[r2SCAN] RbPb2Ta3O10 [Amm2]: formation energy = -2.61 eV per atom
[HSE06] NaUO3F [R3m]: theoretical band gap = 4.05 eV
[r2SCAN] YbZnSn [P63mc]: formation energy = -0.61 eV per atom
[r²SCAN+rVV10] InCl3 [P63/mcm]: theoretical band gap = 3.71 eV
[LDA] LiInI4 [I-4]: formation energy = -0.70 eV per atom
[r²SCAN+rVV10] CaPb3I8 [R-3m]: net magnetic moment = 0.00 μB per atom
[linear response in PBEsol] ZrBeB [P-6m2]: electron-phonon coupling λ = 0.39
[r2SCAN] LiLa6Al3Se14 [P3]: volume = 26.0 Å³ per atom
[r2SCAN] LuOI [P4/nmm]: formation energy = -2.91 eV per atom
[r²SCAN+rVV10] BaAl2TeI6 [P1]: change of the mean refractive index with pressure = 95.41 10⁻³ per GPa, largest Brillouin figure n⁷p²/ρv = 1284.3 10⁻⁹ m² s/kg
[a calculation of effective masses (r²SCAN on HSE06's structure, without spin-orbit coupling)] Zn2SeS [P-4m2]: hole mass in the lightest direction = 0.65 mₑ, hole mass in the heaviest direction = 0.76 mₑ, holes' distance to the next band at their edge = 0.00 eV, least vertical distance from the electrons' band to the next, near its edge, in r2SCAN = 1.40 eV, holes' least distance to the next band, among the states near their edge = 0.00 eV, distance from the electrons' edge to the other spin's = 0.00 eV
[PBEsol] Cs6CdC48 [P2/m], wavelength: 633, thickness: 10: contrast of the reflectance between polarisations at 633 nm = 65 points, redness a* less yellowness b* = 37
[PBEsol] Hf2ReAg [P4/mmm]: logarithmic mean energy of the phonons that couple = 11.9 meV, London penetration depth without defects = 49 nm, coherence length without defects = 1167 nm, product of λ and the phonons' mean square energy = 82 meV²
[r2SCAN] NaOs3O9 [P-3m1]: density = 7.67 g/cm³, energy above competing phases = 28 meV/atom, cohesive energy = 5.11 eV/atom, states at Fermi level = 0.29 per eV per atom
[PBEsol] SrNi2P2 [I4/mmm]: formation energy = -0.86 eV per atom
[r²SCAN+D4] Si2OCl2 [C2/m]: net magnetic moment = 0.00 μB per atom
[r²SCAN+rVV10, averaged at 300 K] ZnBeBr4 [I222]: mean hole mass = 1.86 mₑ
[PBEsol] RbTaO2(OH)2 [P31m]: density = 5.78 g/cm³
[r²SCAN+rVV10] La2ZnSb4 [P-4m2]: formation energy = -0.95 eV per atom
[PBEsol] Sr2InGe2 [P4/mbm]: logarithmic mean energy of the phonons that couple = 7.2 meV, London penetration depth without defects = 84 nm, coherence length without defects = 79 nm, spread of the superconducting gap over the Fermi surface = 53 %, product of λ and the phonons' mean square energy = 98 meV²
[r²SCAN+rVV10, from the optical spectrum] Tl2TiS2 [P-3m1]: plasma energy of the free electrons = 5.07 eV
[rVV10] SnAsTe [R-3m]: net magnetic moment = 0.00 μB per atom
[AMSET (r²SCAN's bands fitted to HSE06's, with spin-orbit coupling)] MoSeS [P-3m1], temperature: 300, bands: hse06, carriers: holes, doping: 19: rate at which polar phonons scatter holes in the pure crystal at 300 K = 1.7 per ps, Seebeck coefficient with 10¹⁹ holes per cm³ at 300 K by AMSET = 324 μV/K
[an independent-particle absorption spectrum (r²SCAN, shifted to HSE06's gap)] Ba2MgMoN4 [P3121]: birefringence at 589 nm = 0.048, refractive index at 589 nm = 2.45, theoretical height of the onset of absorption above the band gap = 0.30 eV